First-principles data

* amorphous In-Zn oxide (In:Zn = 5:1), O atom (neighbours In at 2.02 Å (which has 4 O), In at 2.12 Å (6 O), In at 2.18 Å (6 O)), defect-free, quenched sample 1, 1 eV broadening, energy scale calibrated to ZnO's measured peak: r2SCAN with a full core hole (remark: not checked against measurements; a learned potential made the glass) peak absorption cross section at the oxygen K edge (1st peak out of 2) 0.89 Mb, O K-edge absorption cross section at the 2nd of 2 peaks 0.80 Mb
* gas-phase protolysis Ir(CH2CHCHCH2)Cp + HI → Ir(CH2CHCHCH2)I + CpH: CCSD(T)//ωB97X-D3(BJ) (remark: the same calculation in ωB97M-V missed its lab check on transition metals' reaction enthalpies) heat of reaction ΔH at 298 K 87.6 kJ/mol
* hexagonal AlN (space group P6$_{3}$mc), (10-11) cleavage, w-structure, cut plane between atomic layers spaced by 0.39 Å, Al termination on both sides: r²SCAN decohesion stress at 1.4 Å opening without atomic relaxation 36.4 GPa, decohesion stress at 1.9 Å opening without atomic relaxation 18.4 GPa, decohesion stress at 2.6 Å opening without atomic relaxation 4.28 GPa, decohesion stress at 3.6 Å opening without atomic relaxation 0.99 GPa
* amorphous Al$_{2}$O$_{3}$ surface at a coverage of 7.2 OH per nm², N atom (in C16H41N4Ta; bonded to 2 C and Ta) of reacted Ta(NtBu)(NEt2)3 (turned into C16H41N4Ta (with H2 from the slab, on O)), surface coverage 0.45 nm⁻²: PBEsol ΔSCF on r2SCAN+rVV10 geometries (remark: its lab check passed, but had no case like this; one small patch, and a learned potential made the glass; the surface is metastable, as it has a lower form; other products may be lower) BE(N 1s) relative to E$_{vac}$ of the surface prior to adsorption (single-line experimental calibration) 403.71 eV
* monoclinic HfO$_{2}$, Hf-site Sc adjacent to Hf-site W (Sc$_{Hf}$–W$_{Hf}$), charge +1, atom: W with 7 O at 1.86 to 2.21 Å, part of the defect: HSE06 ΔSCF on r2SCAN geometries (remark: such values missed their lab check, which had only other elements) W 4f XPS chemical shift vs. W on the Hf site (q = +2) -0.28 eV
* HfZrO$_{4}$ (space group Pc), Hf-site Al adjacent to a H interstitial defect (Al$_{Hf}$–H$_{i}$), polar orthorhombic phase, Hf and Zr in alternate (001) planes, charge -1, spin 1/2, about C1 symmetry, nucleus: Zr with 7 O at 2.06 to 2.48 Å, with the most spin: HSE (remark: not checked against measurements; this charge is never the stable one) e²qQ/h (⁹¹Zr) 46.4 MHz, nuclear quadrupole coupling asymmetry η 0.80
* amorphous InGaZnO_x (In/Ga/Zn molar ratio 1/2/1), Ga atom (bonded to 4 O; 2.60 Å from the defect) at an O vacancy holding two H (charge 0; as two H on metals; the missing O was bonded to 2 Ga and 1 Zn; nearest metals Zn at 1.7 Å, Ga at 1.9 Å, Ga at 2.1 Å, Ga at 3.1 Å and Zn at 3.3 Å): r²SCAN (remark: not checked against measurements; a learned potential made the glass; with the core hole its sign may differ) initial-state chemical shift of the Ga 1s binding energy from its mean in the defect-free film -0.24 eV, initial-state Ga 1s core-level binding energy shift relative to the same atom in the defect-free structure -0.07 eV
* bare CoSi2(111), ending in a Si-Co-Si trilayer, Cl atom (bonded to Si of the surface; one of 2 alike) of reacted PCl3 (split into P (on Co and Si), 2 × Cl (on Si) and Cl (on Co and Si)), coverage 0.91 per nm²: r2SCAN+rVV10 (remark: other products may be lower) Cl(adsorbate)-Si(surface) bond distance 2.09 Å, height relative to the topmost heavy atom of the surface before adsorption 2.2 Å
* (101) surface of α-cristobalite SiO$_{2}$ with 4.9 Q³ silanols/nm², band of the skeletal bend at CH bonded to two C and Ru (mixed with the bend of CH bonded to two C and Ru; skeletal bend at Ru bonded to five C and two O; the higher in wavenumber of 2 such; one mode per cell) at the reacting site before the step O-Ru(C5H5)* + H2O → O-Ru(OH)* + CpH (earlier: RuCp2 binds at O-H and loses Cp as CpH), 1.6 nm² supercell: GGA-PBEsol (remark: not checked against measurements; rough, from few k-points) integrated IR absorption intensity per cell, summed over both in-plane polarisations 14 km/mol
* formation of Al(CH$_{3}$)$_{2}$* and Cl* from Al(CH$_{3}$)$_{2}$Cl* on the Al/Co-terminated CoAl(110) slab with Al preadsorbed at an areal density of 14.3 nm⁻², 0.91 nm² surface supercell: r2SCAN+rVV10//rev-vdW-DF2 (remark: the same calculation in rev-vdW-DF2 missed its lab check on clean surfaces' barriers; the slab's lower magnetic state isn't used; further bonds break past the saddle; the top lies below the separated reactants or products) E$_{TS}$ relative to the gas-phase reactant -1.55 eV
* gas-phase reaction CH3CH2N(CH3)CH3 → N(CH3)2 + C2H5: a collision-limit estimate on r2SCAN-D4//PBE0-D3(BJ) with Lindemann falloff (remark: not checked against measurements) log10(k$_{max}$ / s⁻¹) at 300 °C in 100 Pa N$_{2}$, with k$_{max}$ an upper bound on the rate constant -5.4
* non-crystalline Ga-Zn oxide of metal composition Ga:Zn = 1:1, Zn atom (bonded to 4 O; 2.80 Å from the defect) at interstitial H (charge +1; as a hydroxyl; nearest metals Ga at 2.4 Å, Zn at 2.7 Å, Ga at 2.8 Å, Zn at 2.8 Å and Ga at 3.4 Å): HSE06 on r2SCAN geometries (remark: such values missed their lab check; a learned potential made the glass) nuclear quadrupole coupling constant C_Q of ⁶⁷Zn -14.3 MHz
* surface step Si$_{3}$H$_{8}$* + Cl* → SiH$_{3}$SiH$_{2}$SiH$_{2}$* + HCl* on the Si-terminated TaSi$_{2}$(10-12) surface carrying 7.9 preadsorbed Cl per nm², 1.53 nm² surface supercell: optB88-vdW//rev-vdW-DF2 (remark: the same calculation in rev-vdW-DF2 missed its lab check on clean surfaces' barriers; the layer has a lower arrangement that the search missed; the barrier may be too high, as the path starts above the reactants' lowest state; the surface itself rearranges; the layer rearranges into a higher form than its reference, and a lower one may exist; may include a further rebuilding of the surface; the clean surface was searched harder than the layer; it binds differently on the clean surface; the clean surface's value is doubtful) TS energy shift, covered minus clean surface, gas-referenced 2.84 eV
* c-Si, substitutional Se impurity adjacent to a substitutional Zn impurity (Se$_{Si}$–Zn$_{Si}$), charge +1, spin 1/2, about Cs symmetry, nucleus: Se with 3 Si at 2.44 to 2.45 Å and 1 Zn at 2.62 Å, part of the defect, 3.99 Å from the atom with the most spin: DD-PBE0 on HSE06 geometries (remark: probably depends on the cell's size; the isotropic part lacks core polarization) selenium-77 isotropic hfcc -9.93 MHz, ⁷⁷Se dipolar hyperfine constant T (A∥ = A$_{iso}$ + 2T) 3.02 MHz
* normal spinel MgAl$_{2}$O$_{4}$, P interstitial defect (P$_{i}$): DD-RSH-CAM (remark: a lower state may be missing; the guest may have taken a host atom's site; not converged with the cell's size; the host's gap may be too wide; this method missed its lab check) E(3−/1−) - E$_{VBM}$ 6.94 eV, E$_{CBM}$ - E(3−/1−) 2.29 eV
* the reaction Ru(Me-amd)2(CO)2* → Ru(Me-amd)2(CO)* + CO* on Al-terminated RuAl(100) precovered with 22.3 Ru per nm², 1.61 nm² cell, Me-amd: N,N'-dimethylacetamidinate: RPBE//rev-vdW-DF2 (remark: an adsorbed state may be short-lived; the program warned about an electronic state; the search may have missed a lower arrangement of the layer) activation energy (E$_{a}$) relative to the adsorbed reactant state 0.22 eV
* Si–O bond scission in Si(OH)F$_{2}$-OSiH$_{3}$, a molecular model of SiO$_{2}$, via acidic hydrolysis with H$_{3}$O⁺ in water, 1 extra explicit H2O, 1 M etchant, associative mechanism: DLPNO-CCSD(T)/CBS//B3LYP-D4 plus ωB97M-V/SMD solvation (remark: this method missed its lab check; with so few waters the barrier may be far off) Δ‡G at 25 °C (greatest increase from the reactants or any preceding local minimum) 105.2 kJ/mol, per-bond log10 TST rate (rate in s⁻¹) for 1 M etchant at T = 25 °C -5.6
* otherwise bare GaN(10-10) surface with one Al in the nearest same-type top site not bonded to the site, reaction NH3(g) + CH3* → NH2* + CH4(g) (exchange with a surface group; the molecule's H atom bonds to the surface group's C atom, and the rest of the molecule stays on the surface) at a surface Ga atom, H* on an N next to the site, 1.32 nm² cell: HSE06-D3(BJ)//r2SCAN+rVV10 (remark: not checked against measurements) activation energy with respect to the adsorbed reactant 1.63 eV, transition-state energy relative to the separated reactants -0.39 eV, reverse activation energy from the adsorbed products 0.24 eV
* ZrSiO4 (space group I41/amd), F on O's site, net spin 1 μB at charge 0 and 0 μB at charge -1, in a metastable form at charge 0: HSE (remark: one charge is never the lowest (negative U); such barriers missed their lab check, and real ones can be far lower) classical barrier for electron capture at charge state 0 (configuration-coordinate diagram) 0.00 eV, Marcus electron-capture barrier, q = 0 0.00 eV, height of the crossing point above the initial-state minimum in the configuration coordinate diagram, hole capture at q = -1 1.79 eV, Marcus hole-capture barrier, q = -1 1.21 eV
* Sb-site-doped InSb (F-43m) with 4.5×10²⁰ C atoms per cm³ (3.12% of that sublattice), non-SOC calculation, ordered array of charge-neutral dopants, undoped r2SCAN+rVV10 cell parameters: TASK on r2SCAN geometries (remark: the same calculation in HSE06 missed its lab check) shift of the absorption edge to higher energy 0.136 eV, hole effective mass from the plasma frequency 0.376 mₑ, bare plasma energy 1.28 eV
* hydrogen interstitial (H_i) in the vicinity of the monolayer MoS$_{2}$/a-SiO$_{2}$ interface, 0.4 Å on the monolayer MoS$_{2}$ side of interface 2, bonded to 1 oxygen at charge +1 but to 1 sulfur at charge -1: r2SCAN+rVV10 (remark: one site in one model; includes a wider rearrangement of the stack; the same calculation in HSE06 missed its lab check) (+1/-1) charge transition level above the VBM of monolayer MoS$_{2}$ 1.62 eV
* Ga dangling bond with As_3 back-bonding and an added H, near the Al$_{2}$O$_{3}$-on-In$_{0.5}$Ga$_{0.5}$As(110) interface, 1.1 Å into the In$_{0.5}$Ga$_{0.5}$As from interface 1, its upper (110) face against Al$_{2}$O$_{3}$: HSE (remark: one site in one model; a lower structure may be missing; not checked against measurements) binding energy with respect to atomic H (positive = exothermic binding), q = 0 → 0 2.92 eV, hydrogen binding energy referenced to the free atom (Fermi energy at the In$_{0.5}$Ga$_{0.5}$As valence-band maximum, positive if favourable) 1.90 eV, binding energy relative to an isolated H atom with the Fermi level at midgap of In$_{0.5}$Ga$_{0.5}$As (positive = bound) 2.16 eV, E$_{bind}$(H) (isolated-atom reference, exothermic positive, E$_{F}$ = E$_{CBM}$ of In$_{0.5}$Ga$_{0.5}$As) 2.42 eV
* amorphous InGaZnO_x (In/Ga/Zn molar ratio 2/1/3), 12 Ga atoms, sample 4, generated by quenching, no defect introduced: HSE06 on r2SCAN geometries (remark: such values missed their lab check; a learned potential made the glass) site-averaged absolute value of C_Q for ⁷¹Ga (all Ga sites) 15.5 MHz, mean absolute ⁷¹Ga quadrupolar coupling constant C_Q over the 10 sites coordinated by 4 O atoms 15.1 MHz
* h-BN (space group P6$_{3}$/mmc), N-site C adjacent to N-site C (C$_{N}$–C$_{N}$), at the measured lattice, charge -1, spin 1/2, about C2v symmetry, nucleus: B with 1 N at 1.47 Å and 2 C at 1.48 Å, 1.48 Å from the atom with the most spin: HSE (remark: in a test radical the isotropic part was over 25% off the all-electron value) isotropic ¹¹B hyperfine coupling constant -22.3 MHz, b(¹¹B) (A∥ = a + 2b) -3.62 MHz